Computed values

Within r2SCAN + spin-orbit coupling, ZrSe2 (zirconium diselenide) (#186) (remark: The undoped crystal's own electrons and holes change the coefficient by 10 μV/K or more up to 10¹⁸ per cm³ at 600 K and up to 10¹⁹ at 900 K, and the second set's often at heavier doping and lower temperature too. Those values hang on the gap, and on giving electrons and holes the same relaxation time. r2SCAN usually makes a gap too narrow. HSE06 gives these bands a gap of 0.92 eV) is found to have a σ/τ (undoped, 600 K) of 0.045 ×10¹⁸ per Ω m s and a σ/τ (undoped, 900 K) of 0.56 ×10¹⁸ per Ω m s. Within r2SCAN + spin-orbit coupling, SrIn (#43) (remark: The undoped crystal's own electrons and holes change the coefficient by 10 μV/K or more up to 10²⁰ per cm³ at 300 K, up to 10²¹ at 600 K and up to 10²¹ at 900 K, and the second set's often at heavier doping and lower temperature too. Those values, of which some even have their sign reversed, hang on the overlap, and on giving electrons and holes the same relaxation time. r2SCAN can close a real gap. HSE06 gives these bands no gap) is found to have a σcc/τ at zero doping and T = 300 K of 9.2 ×10¹⁸ per Ω m s, a σcc/τ at zero doping and T = 600 K of 14 ×10¹⁸ per Ω m s and a σcc/τ at zero doping and T = 900 K of 22 ×10¹⁸ per Ω m s. Within r2SCAN + spin-orbit coupling, SrCuP (#194) (remark: The undoped crystal's own electrons and holes change the coefficient by 10 μV/K or more up to 10²⁰ per cm³ at 300 K, up to 10²⁰ at 600 K and up to 10²⁰ at 900 K, and the second set's often at heavier doping and lower temperature too. Those values hang on the overlap, and on giving electrons and holes the same relaxation time. r2SCAN can close a real gap. HSE06 gives these bands a gap of 0.35 eV) is found to have a σ/τ (undoped, 300 K) of 8.4 ×10¹⁸ per Ω m s, a σ/τ (undoped, 600 K) of 13 ×10¹⁸ per Ω m s and a σ/τ (undoped, 900 K) of 19 ×10¹⁸ per Ω m s. Within r2SCAN + spin-orbit coupling, Sr4PdTi3O12 (#2) (remark: The undoped crystal's own electrons and holes change the coefficient by 10 μV/K or more up to 10¹⁹ per cm³ at 900 K, and the second set's often at heavier doping and lower temperature too. Those values hang on the gap, and on giving electrons and holes the same relaxation time. r2SCAN usually makes a gap too narrow. HSE06 gives these bands a gap of 2.25 eV) is found to have an intrinsic σ/τ along the most conductive axis at 600 K of 0.00048 ×10¹⁸ per Ω m s, an intrinsic σ/τ along the most conductive axis at 900 K of 0.030 ×10¹⁸ per Ω m s, an undoped conductivity-to-relaxation-time ratio in the second most conductive principal direction at 600 K of 0.00048 ×10¹⁸ per Ω m s, an undoped conductivity-to-relaxation-time ratio in the second most conductive principal direction at 900 K of 0.030 ×10¹⁸ per Ω m s, a smallest principal value of intrinsic σ/τ at 600 K of 2e-05 ×10¹⁸ per Ω m s and a smallest principal value of intrinsic σ/τ at 900 K of 0.0039 ×10¹⁸ per Ω m s. Within HSE06 + spin-orbit coupling, Ba2In2O5 (P4/mmm) is found to have a conductivity-to-relaxation-time ratio (undoped, a direction, 900 K) of 0.0012 ×10¹⁸ per Ω m s and a σcc/τ at zero doping and T = 900 K of 0.00049 ×10¹⁸ per Ω m s. Ag2SiSe3 (Cc) was studied in r2SCAN + spin-orbit coupling, where its intrinsic σ/τ along the most conductive axis at 900 K equals 0.0013 ×10¹⁸ per Ω m s, its undoped conductivity-to-relaxation-time ratio in the second most conductive principal direction at 900 K equals 0.0010 ×10¹⁸ per Ω m s and its smallest principal value of intrinsic σ/τ at 900 K equals 0.00088 ×10¹⁸ per Ω m s. Within r2SCAN + spin-orbit coupling, Y4N2SeS2 (#12) is found to have an intrinsic σ/τ along the most conductive axis at 900 K of 0.00026 ×10¹⁸ per Ω m s, an undoped conductivity-to-relaxation-time ratio in the second most conductive principal direction at 900 K of 0.00024 ×10¹⁸ per Ω m s and a smallest principal value of intrinsic σ/τ at 900 K of 7.6e-05 ×10¹⁸ per Ω m s. BaSn2O3 (C2/c) was studied in r2SCAN + spin-orbit coupling, where its intrinsic σ/τ along the most conductive axis at 900 K equals 0.0039 ×10¹⁸ per Ω m s, its undoped conductivity-to-relaxation-time ratio in the second most conductive principal direction at 900 K equals 0.0035 ×10¹⁸ per Ω m s and its smallest principal value of intrinsic σ/τ at 900 K equals 0.0028 ×10¹⁸ per Ω m s. Within r2SCAN + spin-orbit coupling, MgB2C2 (#64) (remark: The undoped crystal's own electrons and holes change the coefficient by 10 μV/K or more up to 10¹⁸ per cm³ at 900 K, and the second set's often at heavier doping and lower temperature too. Those values hang on the gap, and on giving electrons and holes the same relaxation time. r2SCAN usually makes a gap too narrow. HSE06 gives these bands a gap of 1.85 eV) is found to have a conductivity-to-relaxation-time ratio (undoped, a direction, 600 K) of 8.2e-05 ×10¹⁸ per Ω m s, a conductivity-to-relaxation-time ratio (undoped, a direction, 900 K) of 0.010 ×10¹⁸ per Ω m s, a relaxation-time-normalized electrical conductivity of the undoped crystal parallel to the b axis at 600 K of 5.5e-05 ×10¹⁸ per Ω m s, a relaxation-time-normalized electrical conductivity of the undoped crystal parallel to the b axis at 900 K of 0.0082 ×10¹⁸ per Ω m s, a σcc/τ at zero doping and T = 600 K of 1.4e-05 ×10¹⁸ per Ω m s and a σcc/τ at zero doping and T = 900 K of 0.0023 ×10¹⁸ per Ω m s. Ge2As2Se5 (#164) was studied in HSE06 + spin-orbit coupling, where its σ/τ (undoped, 600 K) equals 0.018 ×10¹⁸ per Ω m s and its σ/τ (undoped, 900 K) equals 0.28 ×10¹⁸ per Ω m s. Within HSE06 + spin-orbit coupling, CuInSnS4 (#74) is found to have a σ/τ (undoped, 900 K) of 0.0050 ×10¹⁸ per Ω m s. tungstenite (tungsten disulfide) (#194) was studied in r2SCAN + spin-orbit coupling (remark: The undoped crystal's own electrons and holes change the coefficient by 10 μV/K or more up to 10¹⁸ per cm³ at 900 K, and the second set's often at heavier doping and lower temperature too. Those values hang on the gap, and on giving electrons and holes the same relaxation time. r2SCAN usually makes a gap too narrow. HSE06 gives these bands a gap of 1.51 eV), where its conductivity-to-relaxation-time ratio (undoped, a direction, 600 K) equals 0.00020 ×10¹⁸ per Ω m s, its conductivity-to-relaxation-time ratio (undoped, a direction, 900 K) equals 0.013 ×10¹⁸ per Ω m s, its σcc/τ at zero doping and T = 600 K equals 0.00017 ×10¹⁸ per Ω m s and its σcc/τ at zero doping and T = 900 K equals 0.010 ×10¹⁸ per Ω m s. tetragonal TlS (I4/mcm) was studied in r2SCAN + spin-orbit coupling (remark: The undoped crystal's own electrons and holes change the coefficient by 10 μV/K or more up to 10¹⁸ per cm³ at 600 K and up to 10¹⁹ at 900 K, and the second set's often at heavier doping and lower temperature too. Those values, of which some even have their sign reversed, hang on the gap, and on giving electrons and holes the same relaxation time. r2SCAN usually makes a gap too narrow. HSE06 gives these bands a gap of 1.04 eV), where its σ/τ (undoped, 300 K) equals 1.8e-05 ×10¹⁸ per Ω m s, its σ/τ (undoped, 600 K) equals 0.017 ×10¹⁸ per Ω m s and its σ/τ (undoped, 900 K) equals 0.21 ×10¹⁸ per Ω m s. Within r2SCAN + spin-orbit coupling, YAuTe2 (#38) (remark: The undoped crystal's own electrons and holes change the coefficient by 10 μV/K or more up to 10²¹ per cm³ at 300 K, up to 10²¹ at 600 K and up to 10²¹ at 900 K, and the second set's often at heavier doping and lower temperature too. Those values, of which some even have their sign reversed, hang on the overlap, and on giving electrons and holes the same relaxation time. r2SCAN can close a real gap. HSE06 gives these bands no gap) is found to have a conductivity-to-relaxation-time ratio (undoped, a direction, 300 K) of 690 ×10¹⁸ per Ω m s, a conductivity-to-relaxation-time ratio (undoped, a direction, 600 K) of 690 ×10¹⁸ per Ω m s, a conductivity-to-relaxation-time ratio (undoped, a direction, 900 K) of 680 ×10¹⁸ per Ω m s, a relaxation-time-normalized electrical conductivity of the undoped crystal parallel to the b axis at 300 K of 740 ×10¹⁸ per Ω m s, a relaxation-time-normalized electrical conductivity of the undoped crystal parallel to the b axis at 600 K of 740 ×10¹⁸ per Ω m s and a relaxation-time-normalized electrical conductivity of the undoped crystal parallel to the b axis at 900 K of 740 ×10¹⁸ per Ω m s. Ca2InN (Cmcm) was studied in r2SCAN + spin-orbit coupling (remark: The undoped crystal's own electrons and holes change the coefficient by 10 μV/K or more up to 10²¹ per cm³ at 300 K, up to 10²¹ at 600 K and up to 10²¹ at 900 K, and the second set's often at heavier doping and lower temperature too. Those values hang on the overlap, and on giving electrons and holes the same relaxation time. r2SCAN can close a real gap. HSE06 gives these bands no gap), where its σcc/τ at zero doping and T = 300 K equals 120 ×10¹⁸ per Ω m s, its σcc/τ at zero doping and T = 600 K equals 130 ×10¹⁸ per Ω m s and its σcc/τ at zero doping and T = 900 K equals 130 ×10¹⁸ per Ω m s. Ba2Sb2O2Se3 (#12) was studied in HSE06 + spin-orbit coupling, where its intrinsic σ/τ along the most conductive axis at 900 K equals 0.0053 ×10¹⁸ per Ω m s, its undoped conductivity-to-relaxation-time ratio in the second most conductive principal direction at 900 K equals 0.0022 ×10¹⁸ per Ω m s and its smallest principal value of intrinsic σ/τ at 900 K equals 0.00040 ×10¹⁸ per Ω m s. ordered Mg2.5Zn0.5N2 (#59) was studied in r2SCAN + spin-orbit coupling, where its conductivity-to-relaxation-time ratio (undoped, a direction, 900 K) equals 0.0018 ×10¹⁸ per Ω m s, its relaxation-time-normalized electrical conductivity of the undoped crystal parallel to the b axis at 900 K equals 0.0016 ×10¹⁸ per Ω m s and its σcc/τ at zero doping and T = 900 K equals 0.0013 ×10¹⁸ per Ω m s. CaGe2 (P-3m1) was studied in HSE06 + spin-orbit coupling, where its conductivity-to-relaxation-time ratio (undoped, a direction, 300 K) equals 50 ×10¹⁸ per Ω m s, its conductivity-to-relaxation-time ratio (undoped, a direction, 600 K) equals 49 ×10¹⁸ per Ω m s and its conductivity-to-relaxation-time ratio (undoped, a direction, 900 K) equals 50 ×10¹⁸ per Ω m s. Within r2SCAN + spin-orbit coupling, ordered Hg0.5Cd0.5Se0.5S0.5 (#160) (remark: The undoped crystal's own electrons and holes change the coefficient by 10 μV/K or more up to 10¹⁸ per cm³ at 300 K, up to 10¹⁹ at 600 K and up to 10²⁰ at 900 K, and the second set's often at heavier doping and lower temperature too. Those values, of which some even have their sign reversed, hang on the gap, and on giving electrons and holes the same relaxation time. r2SCAN usually makes a gap too narrow. HSE06 gives these bands a gap of 0.58 eV) is found to have a σ/τ (undoped, 300 K) of 0.066 ×10¹⁸ per Ω m s, a σ/τ (undoped, 600 K) of 0.60 ×10¹⁸ per Ω m s and a σ/τ (undoped, 900 K) of 1.5 ×10¹⁸ per Ω m s. Within HSE06 + spin-orbit coupling, Rb2SiAs2 (#72) is found to have a σ/τ (undoped, 900 K) of 0.00021 ×10¹⁸ per Ω m s. Li2CuAs (#194) was studied in HSE06 + spin-orbit coupling, where its conductivity-to-relaxation-time ratio (undoped, a direction, 300 K) equals 49 ×10¹⁸ per Ω m s, its conductivity-to-relaxation-time ratio (undoped, a direction, 600 K) equals 54 ×10¹⁸ per Ω m s, its conductivity-to-relaxation-time ratio (undoped, a direction, 900 K) equals 61 ×10¹⁸ per Ω m s, its σcc/τ at zero doping and T = 300 K equals 24 ×10¹⁸ per Ω m s, its σcc/τ at zero doping and T = 600 K equals 25 ×10¹⁸ per Ω m s and its σcc/τ at zero doping and T = 900 K equals 28 ×10¹⁸ per Ω m s. cadmium silicon phosphide chalcopyrite was studied in r2SCAN + spin-orbit coupling, where its σ/τ (undoped, 900 K) equals 0.00028 ×10¹⁸ per Ω m s. Within r2SCAN + spin-orbit coupling, InCl (indium(I) chloride) (#63) is found to have a σ/τ (undoped, 600 K) of 0.00010 ×10¹⁸ per Ω m s and a σ/τ (undoped, 900 K) of 0.0077 ×10¹⁸ per Ω m s. In2SnTe4 (#82) was studied in r2SCAN + spin-orbit coupling (remark: The undoped crystal's own electrons and holes change the coefficient by 10 μV/K or more up to 10¹⁹ per cm³ at 600 K and up to 10¹⁹ at 900 K, and the second set's often at heavier doping and lower temperature too. Those values, of which some even have their sign reversed, hang on the gap, and on giving electrons and holes the same relaxation time. r2SCAN usually makes a gap too narrow. HSE06 gives these bands a gap of 0.66 eV), where its σ/τ (undoped, 300 K) equals 0.00061 ×10¹⁸ per Ω m s, its σ/τ (undoped, 600 K) equals 0.11 ×10¹⁸ per Ω m s and its σ/τ (undoped, 900 K) equals 0.74 ×10¹⁸ per Ω m s. Within r2SCAN + spin-orbit coupling, Ba2Sr2As2O (#139) (remark: The undoped crystal's own electrons and holes change the coefficient by 10 μV/K or more up to 10¹⁸ per cm³ at 900 K, and the second set's often at heavier doping and lower temperature too. Those values hang on the gap, and on giving electrons and holes the same relaxation time. r2SCAN usually makes a gap too narrow. HSE06 gives these bands a gap of 1.07 eV) is found to have a conductivity-to-relaxation-time ratio (undoped, a direction, 600 K) of 0.0016 ×10¹⁸ per Ω m s, a conductivity-to-relaxation-time ratio (undoped, a direction, 900 K) of 0.042 ×10¹⁸ per Ω m s, a σcc/τ at zero doping and T = 600 K of 0.00029 ×10¹⁸ per Ω m s and a σcc/τ at zero doping and T = 900 K of 0.0071 ×10¹⁸ per Ω m s. AuInS2 (P63/mmc) was studied in r2SCAN + spin-orbit coupling (remark: The undoped crystal's own electrons and holes change the coefficient by 10 μV/K or more up to 10¹⁸ per cm³ at 900 K, and the second set's often at heavier doping and lower temperature too. Those values hang on the gap, and on giving electrons and holes the same relaxation time. r2SCAN usually makes a gap too narrow. HSE06 gives these bands a gap of 1.82 eV), where its conductivity-to-relaxation-time ratio (undoped, a direction, 900 K) equals 0.0051 ×10¹⁸ per Ω m s and its σcc/τ at zero doping and T = 900 K equals 0.0094 ×10¹⁸ per Ω m s. Within r2SCAN + spin-orbit coupling, BaCu2SnS4 (CBTS) (#5) (remark: The undoped crystal's own electrons and holes change the coefficient by 10 μV/K or more up to 10¹⁸ per cm³ at 900 K, and the second set's often at heavier doping and lower temperature too. Those values hang on the gap, and on giving electrons and holes the same relaxation time. r2SCAN usually makes a gap too narrow. HSE06 gives these bands a gap of 2.13 eV) is found to have an intrinsic σ/τ along the most conductive axis at 900 K of 0.0075 ×10¹⁸ per Ω m s, an undoped conductivity-to-relaxation-time ratio in the second most conductive principal direction at 900 K of 0.0057 ×10¹⁸ per Ω m s and a smallest principal value of intrinsic σ/τ at 900 K of 0.0029 ×10¹⁸ per Ω m s. Within HSE06 + spin-orbit coupling, HgP2 (#160) is found to have a conductivity-to-relaxation-time ratio (undoped, a direction, 600 K) of 0.082 ×10¹⁸ per Ω m s, a conductivity-to-relaxation-time ratio (undoped, a direction, 900 K) of 1.2 ×10¹⁸ per Ω m s, a σcc/τ at zero doping and T = 600 K of 0.020 ×10¹⁸ per Ω m s and a σcc/τ at zero doping and T = 900 K of 0.30 ×10¹⁸ per Ω m s. Within r2SCAN + spin-orbit coupling, TaNiP2 (Pnma) (remark: The undoped crystal's own electrons and holes change the coefficient by 10 μV/K or more up to 10²¹ per cm³ at 300 K, up to 10²¹ at 600 K and up to 10²¹ at 900 K, and the second set's often at heavier doping and lower temperature too. Those values hang on the overlap, and on giving electrons and holes the same relaxation time. r2SCAN can close a real gap) is found to have a conductivity-to-relaxation-time ratio (undoped, a direction, 300 K) of 200 ×10¹⁸ per Ω m s, a conductivity-to-relaxation-time ratio (undoped, a direction, 600 K) of 200 ×10¹⁸ per Ω m s, a conductivity-to-relaxation-time ratio (undoped, a direction, 900 K) of 190 ×10¹⁸ per Ω m s, a relaxation-time-normalized electrical conductivity of the undoped crystal parallel to the b axis at 300 K of 170 ×10¹⁸ per Ω m s, a relaxation-time-normalized electrical conductivity of the undoped crystal parallel to the b axis at 600 K of 170 ×10¹⁸ per Ω m s and a relaxation-time-normalized electrical conductivity of the undoped crystal parallel to the b axis at 900 K of 170 ×10¹⁸ per Ω m s. tungsten aluminum boride MAB phase was studied in HSE06 + spin-orbit coupling, where its conductivity-to-relaxation-time ratio (undoped, a direction, 300 K) equals 360 ×10¹⁸ per Ω m s, its conductivity-to-relaxation-time ratio (undoped, a direction, 600 K) equals 370 ×10¹⁸ per Ω m s, its conductivity-to-relaxation-time ratio (undoped, a direction, 900 K) equals 380 ×10¹⁸ per Ω m s, its relaxation-time-normalized electrical conductivity of the undoped crystal parallel to the b axis at 300 K equals 74 ×10¹⁸ per Ω m s, its relaxation-time-normalized electrical conductivity of the undoped crystal parallel to the b axis at 600 K equals 75 ×10¹⁸ per Ω m s and its relaxation-time-normalized electrical conductivity of the undoped crystal parallel to the b axis at 900 K equals 76 ×10¹⁸ per Ω m s. Within r2SCAN + spin-orbit coupling, TaPtGa (#216) (remark: The undoped crystal's own electrons and holes change the coefficient by 10 μV/K or more up to 10¹⁸ per cm³ at 900 K, and the second set's often at heavier doping and lower temperature too. Those values hang on the gap, and on giving electrons and holes the same relaxation time. HSE06 gives these bands a gap of 1.49 eV) is found to have a σ/τ (undoped, 600 K) of 0.00030 ×10¹⁸ per Ω m s and a σ/τ (undoped, 900 K) of 0.019 ×10¹⁸ per Ω m s. Within r2SCAN + spin-orbit coupling, NdCuW2O8 (#2) (remark: The undoped crystal's own electrons and holes change the coefficient by 10 μV/K or more up to 10¹⁸ per cm³ at 900 K, and the second set's often at heavier doping and lower temperature too. Those values hang on the gap, and on giving electrons and holes the same relaxation time. r2SCAN usually makes a gap too narrow. In the DFT code and without spin-orbit coupling, HSE06 gives these bands a gap of 2.52 eV) is found to have an intrinsic σ/τ along the most conductive axis at 900 K of 0.0024 ×10¹⁸ per Ω m s, an undoped conductivity-to-relaxation-time ratio in the second most conductive principal direction at 900 K of 0.0016 ×10¹⁸ per Ω m s and a smallest principal value of intrinsic σ/τ at 900 K of 0.00087 ×10¹⁸ per Ω m s.